{"compound": "orthorhombic Zn₂Al₂O₅", "space_group": "Pmc2₁, no. 26", "method": "r2SCAN", "average volume per atom [Å³ per atom]": 9.8}
{"compound": "monoclinic BaMnTaN₃", "space_group": "Cc, no. 9", "method": "r2SCAN", "average volume per atom [Å³ per atom]": 16.4}
{"compound": "MgHf2Ta2C2", "space_group": "P63/mmc", "method": "r2SCAN", "average volume per atom [Å³ per atom]": 15.9}
{"compound": "tetragonal CoSiTe₄", "space_group": "P4/mmm, no. 123", "method": "r²SCAN+rVV10", "average volume per atom [Å³ per atom]": 25.5}